When the (221) facet of antiperovskite AuCa₃N is calculated with r²SCAN+rVV10, the surface energy is 0.99 J/m².

We ran r2SCAN meta-GGA on the (10-11) facet of Ga₂SrSb₂ (space group R-3m) and found that its surface energy is 0.63 J/m².

We ran r2SCAN meta-GGA on the (011) facet of Ti₂HfN₄ (space group Cmcm) and found that its surface energy is 1.95 J/m².

When the (10-11) facet of GdLa₂O₃ (space group P-3m1) is calculated with r²SCAN+rVV10, the surface energy is 1.25 J/m².

When the (11-21) facet of Al₂NbTi₃ (space group P-3m1) is calculated with r2SCAN meta-GGA, the surface energy is 2.33 J/m².

When the (11-24) facet of ZnPdZr (space group P6₃/mmc) is calculated with r2SCAN meta-GGA, the surface energy is 1.63 J/m².

When the (105) surface of TlPb2Se3 (space group Immm) is calculated with r²SCAN+rVV10, the surface energy is 0.41 J/m².

We ran r2SCAN meta-GGA on the (301) facet of CuLaBaS₃ (space group Pnma) and found that its surface energy is 0.59 J/m².

We ran r2SCAN meta-GGA on the (110) facet of Al₃Ru₂Ni (space group Cmmm) (without spin polarization) and found that its surface energy is 2.67 J/m².

When the (10-10) facet of SnHf₂C MAX phase is calculated with r2SCAN meta-GGA, the surface energy is 1.67 J/m².

We ran r2SCAN meta-GGA on the (001) facet of Sc₅Te₂ (space group Cmcm) and found that its surface energy is 0.89 J/m².

We ran r2SCAN meta-GGA on the (110) surface of NbSb3O7 (space group C2221) (remark: perhaps lowered by a distortion) and found that its surface energy is 0.03 J/m².

We ran r²SCAN+rVV10 on the (11-1) facet of BiAg₃Te₄ (space group C2/m) (remark: perhaps lowered by a distortion) and found that its surface energy is 0.38 J/m².

When the (10-10) facet of Ti₆C (space group P-31m) is calculated with r2SCAN meta-GGA, the surface energy is 1.82 J/m².

We ran r²SCAN+rVV10 on the (130) facet of ZnBa₂P₂ (space group Ibam) and found that its surface energy is 0.64 J/m².

We ran r2SCAN meta-GGA on the (110) surface of Bi12SnO20 (space group I23) (remark: may be polar) and found that its surface energy is 0.70 J/m².

We ran r²SCAN+rVV10 on the (101) facet of Ba₆Rb₂Sb₅HO (space group I4/mcm) (remark: may be polar) and found that its surface energy is 0.59 J/m².

When the (021) surface of Cu2MoBr6 (space group C2/m) is calculated with r²SCAN+rVV10, the surface energy is 0.27 J/m².

We ran r2SCAN meta-GGA on the (0001) facet of Pt₃Ac₄Te (space group P6₃/mmc) and found that its surface energy is 0.79 J/m².

When the (331) facet of half-Heusler ZnLiP is calculated with r²SCAN+rVV10, the surface energy is 0.82 J/m².

We ran r²SCAN+rVV10 on the (10-14) facet of Sb₄Se₃ (space group R-3m) (remark: perhaps lowered by a distortion) and found that its surface energy is 0.49 J/m².

We ran r2SCAN meta-GGA on the (111) facet of ordered NbGa₁.₅Al₁.₅ (space group P-4m2) and found that its surface energy is 1.74 J/m².

When the (201) facet of cubic RhSi (space group P2₁3) is calculated with r2SCAN meta-GGA, the surface energy is 1.74 J/m².

When the (111) facet of Mg₂AlO₅B (space group Pbam) is calculated with r2SCAN meta-GGA, the surface energy is 1.21 J/m².